Simulation summary

## C5H11F3N2 (P-1)
r2SCAN+rVV10 results
electron density of states mass: 4.6 m_e
effective density of conduction states at 300 K: 2.5e+20 per cm³
distance to the next conduction band: 0.21 eV
hole mass: 39 m_e
hole density of states mass: 19 m_e
effective density of valence states at 300 K: 2.2e+21 per cm³